Simulation summary

[optB86b-vdW on r2SCAN geometries] MoC [P6̄m2], Ni substituting for Mo (NiMo) (remark: not checked against measurements): dissolution energy of Ni with elemental bulk Ni and Mo as reference states = 3.02 eV